DFT results

Crystal	System	Method	Remark	Result
3C-SiC	W_Si center, net spin 0 μB at charge +2 and 1 μB at charge +1	DD-r2SCAN	such barriers missed their lab check, and real ones can be far lower	electron capture barrier from Marcus theory (initial charge state +2) 0.85 eV; hole capture barrier Eb (classical, CCD, initial charge state q = +1) 0.58 eV; Marcus barrier for hole capture in charge state +1 0.57 eV
gas-phase dissociative ionization e⁻ + Mg(NMe2)(OH) → Mg(OH) + NMe2⁺ (rearranged) + 2 e⁻	-	B2GP-PLYP-D3(BJ)//ωB97X-D3(BJ)	not checked against measurements	thermodynamic threshold (T = 0 K) 8.57 eV
the reaction Si2Cl6* → SiCl2SiCl3* + Cl* on Si-terminated Mo3Si(110) precovered with 3.0 CO per nm²	1.35 nm² cell	rev-vdW-DF2	DFT didn't follow the whole path	breaking Si-Cl bond distance at the TS 2.14 Å; imaginary frequency of the transition state (magnitude, rigid slab) 36 cm-1; Q_ads^TS (Bader, net) -0.26 e; zero-point energy correction to the forward activation energy -0.02 eV
hydroxylated m-HfO₂(1̄11), 2.3 terminal OH nm⁻² and 2.3 bridging OH nm⁻²	ordered monolayer of the aminosilane C22H49NSi (O-H* + R-SiMe2(NMe2) → O-SiMe2R* + HNMe2, R = octadecyl), 2.29 molecules per nm², 1 per cell	r2SCAN+rVV10 on rev-vdW-DF2 geometries	this kind of calculation missed its lab check; such changes were mostly too negative	WF shift vs. uncoated substrate (flat-band vacuum-level step) -0.35 eV
amorphous mixed oxide of indium, gallium and zinc in the atomic proportions 1:3:2	O atom (bonded to 2 In and 1 Ga; 3.01 Å from the defect) at interstitial H (charge -1; as H on metal; nearest metals Zn at 1.8 Å, In at 2.0 Å, Zn at 2.0 Å, Ga at 3.1 Å and Zn at 3.6 Å)	r²SCAN	such values missed their lab check; a learned potential made the glass; usually not the lowest form at this charge; includes a lasting rearrangement of the glass	¹⁷O quadrupole coupling C_Q (eQV_zz/h) 4.94 MHz; η (EFG) 0.48
Sr-Si co-doped wurtzite AlN with 4.17% Sr and 4.17% Si on the cation sites	stress-free, one quasi-random Al44Sr2Si2N48 cell, lowest unconstrained path found for polarization reversal in 48 formula units	HSE06 on r2SCAN+rVV10 geometries	not checked against measurements	ferroelectric switching barrier 86.5 meV per formula unit
adsorbed CH₂N on θ-CuAl₂(101) with mixed Al/Cu termination	-	rev-vdW-DF2	-	net QTAIM charge on the adsorbate -2.27 e; ΔΦ upon adsorption (1 adsorbate per 1.41 nm²) -0.14 eV; ω_max of the adsorbate (harmonic) 2946 cm-1
the reaction Si3H8* → SiH3SiH2SiH2* + H* on Co/Si-terminated CoSi(100) precovered with 13.7 Si per nm²	1.17 nm² cell	harmonic transition-state theory on r2SCAN+rVV10//rev-vdW-DF2	the same calculation in rev-vdW-DF2 missed its lab check on clean surfaces' barriers; the slab's lower magnetic state isn't used	decadic logarithm of the forward rate coefficient in s⁻¹ at 200 °C 5.2; decadic logarithm of the forward rate coefficient in s⁻¹ at 300 °C 6.4; decadic logarithm of the forward rate coefficient in s⁻¹ at 400 °C 7.2; lg(k_rev/s⁻¹) at 300 °C, site-normalised, unit coverages -2.3; log10 γ at 300 °C, γ = reaction probability per gas-surface collision -5.6